Computed values

Crystal  Symmetry  Case  Functional  Work function φ [eV]  experimental value
CaPt2Al2  I4/mmm  (102) surface  DFT-r2SCAN  3.64  -
Cu2NiAl intermetallic  Pmma  (001) facet, without spin polarization  DFT-r2SCAN  4.89  -
ScVRu2 intermetallic  P4/mmm  (001) facet  DFT-r2SCAN  2.63  -
CaLaGaGeTe2  R-3m  (0001) surface  DFT-r2SCAN  5.86  -
BaPtGa intermetallic  P-6m2  (11-22) facet  DFT-r2SCAN  2.78  -
LiRhAl2  Fm-3m  (210) surface  DFT-r2SCAN  3.93  -
C49 HfSi2  Cmcm  (131) surface  DFT-r2SCAN  4.40  HfSi2 (Cmcm): work function = 4.51 eV (298 K)
Sc2Zr2Tl4C3 (scandium zirconium thallium carbide)  P-3m1  (0001) facet  DFT-r2SCAN  3.99  -
PdInSn intermetallic  Cmce  (210) facet  DFT-r2SCAN  4.40  -
MgRhSn2 intermetallic  C2/m  (10-1) facet  DFT-r2SCAN  3.84  -
PtCr2O6 (platinum chromium oxide)  P4_2/mnm  (110) facet  DFT-r2SCAN  6.40  -
CaScHf3N5 (calcium scandium hafnium nitride)  C2/m  (100) facet  DFT-PBEsol  1.71  -
Sc3Ag2Zn2 intermetallic  I4/mmm  (110) facet  DFT-r2SCAN  4.03  -
Sr3Ca2Pb3  P63/mcm  (10-12) surface  DFT-r2SCAN  3.11  -
Eu2Pd3Ag14  R-3m  (01-12) surface  DFT-r2SCAN  3.98  -
V5Mn4Fe2 intermetallic  I4/mmm  (001) facet  DFT-r2SCAN  3.97  -